Computed values

Y₆Ni₂Al [Immm] by r²SCAN → reflectance (450 nm) 50 %, reflectance (550 nm) 53 %, reflectance (633 nm) 57 %, reflectance (650 nm) 57 %
ZrNi5Sb [P4/mmm] by r²SCAN → reflectance (450 nm) 60 %, reflectance (550 nm) 66 %, reflectance (633 nm) 69 %, reflectance (650 nm) 68 %
HfTiAg₂Ge₄ [P4mm] by r²SCAN → reflectance (450 nm) 54 %, reflectance (550 nm) 59 %, reflectance (633 nm) 60 %, reflectance (650 nm) 61 %
BaCuMg₂Se₄ [Cmcm] by r²SCAN → reflectance (450 nm) 17 %, reflectance (550 nm) 12 %, reflectance (633 nm) 14 %, reflectance (650 nm) 14 %
ScRuCuZn [Pmmm] by r²SCAN → reflectance (450 nm) 54 %, reflectance (550 nm) 57 %, reflectance (633 nm) 60 %, reflectance (650 nm) 59 %
Ba2Au4ZnGe3 [P-4m2] by r²SCAN → reflectance (450 nm) 50 %, reflectance (550 nm) 57 %, reflectance (633 nm) 53 %, reflectance (650 nm) 53 %
Sr2Ca4Sb3F2 [I4/mmm] by r2SCAN+rVV10 → reflectance (450 nm) 33 %, reflectance (550 nm) 26 %, reflectance (633 nm) 20 %, reflectance (650 nm) 19 %
Hf₄ZnC₂As [P6̄m2] by r²SCAN → reflectance (450 nm) 37 %, reflectance (550 nm) 38 %, reflectance (633 nm) 35 %, reflectance (650 nm) 34 %
NiPdZnIn [F4̄3m] by r²SCAN → reflectance (450 nm) 45 %, reflectance (550 nm) 49 %, reflectance (633 nm) 43 %, reflectance (650 nm) 46 %
Nb₂IrGa [Pmmm] by r²SCAN → reflectance (450 nm) 55 %, reflectance (550 nm) 52 %, reflectance (633 nm) 52 %, reflectance (650 nm) 53 %
Ca₂Cu₂Al [C2/c] by r²SCAN → reflectance (450 nm) 66 %, reflectance (550 nm) 70 %, reflectance (633 nm) 71 %, reflectance (650 nm) 72 %
YRh₂ [P6₃/mmc] by r²SCAN → reflectance (450 nm) 58 %, reflectance (550 nm) 62 %, reflectance (633 nm) 62 %, reflectance (650 nm) 62 %